First-principles data

NaLiCrO₄ [Cmcm], +6.75% shear strain between [001] and [100]
functional: PET-OMat-S (machine-learned potential)
strain energy: 4.587 meV atom⁻¹
shear stress τ: 1.652 GPa

Al₃P₂As [P3m1], +1.5% uniaxial strain along [0001]
functional: GGA-PBE
strain energy: 2.060 meV atom⁻¹
σ (uniaxial, tension positive): 2.049 GPa

TiSn3S4Se4 [Cm], -1.5% uniaxial strain along [100]
functional: r²SCAN
strain energy: 1.248 meV atom⁻¹
σ (uniaxial, tension positive): -1.012 GPa

ordered AlP₀.₂₅As₀.₇₅ [R3m], -1.5% biaxial strain in the (0001) plane
functional: GFN1-xTB (tight binding)
strain energy: 4.289 meV atom⁻¹
avg. in-plane stress (+ = tension): -2.177 GPa

ScMg₂Se₃F [P6̄m2], -1.5% biaxial strain in the (0001) plane
functional: rSCAN
strain energy: 5.265 meV atom⁻¹
avg. in-plane stress (+ = tension): -3.060 GPa

PbSb2O6-type SrSb₂O₆, -3.6% biaxial strain in the (0001) plane, other dimensions held
functional: RPBE
strain energy: 38.44 meV atom⁻¹
avg. in-plane stress (+ = tension): -11.58 GPa

LaSc₂S₄Br [P4/mmm], +4.5% shear strain between [001] and [100]
functional: MACE-MPA-0 (machine-learned potential)
strain energy: 1.407 meV atom⁻¹
shear stress τ: 0.337 GPa

Al3GaAs4 [P-43m], +1.5% biaxial strain in the (111) plane
functional: GGA-PBEsol
remark: doubtful: it includes the strain energy of another functional's geometry
strain energy: 8.886 meV atom⁻¹

Sc3InAlN5 [Imm2], +0.75% biaxial strain in the (001) plane
functional: GGA-PBE
strain energy: 1.600 meV atom⁻¹
avg. in-plane stress (+ = tension): 3.210 GPa

HfZr3O8 [P-4m2], +3% biaxial strain in the (001) plane
functional: GGA-PBEsol
strain energy: 33.19 meV atom⁻¹
avg. in-plane stress (+ = tension): 15.74 GPa

YScAlInN₄ [Cm], +2.4% uniaxial strain along [001], other dimensions held
functional: PET-MAD-S 1.6 (machine-learned potential)
strain energy: 5.512 meV atom⁻¹
σ (uniaxial, tension positive): 5.939 GPa

ordered RuGe₀.₇₅Si₀.₂₅ [R3], +2% biaxial strain in the (0001) plane, other dimensions held
functional: r²SCAN
strain energy: 15.05 meV atom⁻¹
avg. in-plane stress (+ = tension): 8.438 GPa

tetradymite-type Sb₂SeTe₂ [R3̄m], +1% biaxial strain in the (0001) plane
functional: SevenNet-l3i5+D3(BJ) (machine-learned potential)
strain energy: 0.970 meV atom⁻¹
avg. in-plane stress (+ = tension): 0.519 GPa

Hf3Al3C5 [P63/mmc], +1% biaxial strain in the (0001) plane, other dimensions held
functional: GGA-PBE
remark: doubtful
strain energy: 3.956 meV atom⁻¹

HfZr₂NbO₈ [I4̄], -1% uniaxial strain along [001]
functional: MACE-MPA-0 (machine-learned potential)
strain energy: 1.064 meV atom⁻¹
σ (uniaxial, tension positive): -3.014 GPa

ZrO2 [P42/nmc], +3% uniaxial strain along [110]
functional: GGA-PBEsol
strain energy: 12.48 meV atom⁻¹
σ (uniaxial, tension positive): 12.28 GPa